Computed values

1. bare Ru(0001) slab, reaction [CH3S]* + HfCp(NMe2)3 → NMe2* + [CH3S]Hf(C5H5)(NMe2)2 (HfCp(NMe2)3 = (cyclopentadienyl)tris(dimethylamido)hafnium) at a full inhibitor layer of methanethiol (bound by MeSH → CH3S* + ½ H2; 6.3 per nm²), surface cell area 1.57 nm², p = 10 Pa: transition-state theory on r2SCAN+rVV10 (remark: not checked against measurements; from a constrained structure, not a true saddle; with estimated vibrations) log10 of the prefactor of the reaction from the adsorbed state in s⁻¹ (250 °C) 8.4, log10 of the rate constant of the reaction from the adsorbed state in s⁻¹ (250 °C) -20.0
2. a free-standing (011) film of 8 cation layers cut from monoclinic (P21/c) Hf0.5Zr0.5O2, Hf and Zr in alternate planes, with 1 H2O taken up on each face per 38 Å² cell: r2SCAN+rVV10 (remark: not checked against measurements) energy relative to the bulk monoclinic (P21/c) phase and free H2O at 0 K 262.5 meV per cation
3. isolated Cr⁰–Sr⁰ atom pair, lowest-lying state found, central collision (b = 0), energy in the centre-of-mass frame: scalar-relativistic PBE0 (remark: not checked against measurements) distance of closest approach (at 1 eV) 2.354 Å, distance of closest approach (at 3 eV) 1.988 Å, distance of closest approach (at 10 eV) 1.595 Å, distance of closest approach (at 30 eV) 1.318 Å, distance of closest approach (at 100 eV) 1.040 Å, distance of closest approach (at 300 eV) 0.807 Å
4. β-silicon nitride in P6$_3$/m, no. 176, Si interstitial (Si$_\text{i}$), most stable geometry for each charge state: HSE (remark: not checked against measurements) transition level above valence band (+2/+1) 2.19 eV, pressure coefficient of the transition level's height above the valence band (+2/+1) 0 meV/GPa, pressure coefficient of the transition level's depth below the conduction band (+2/+1) 13 meV/GPa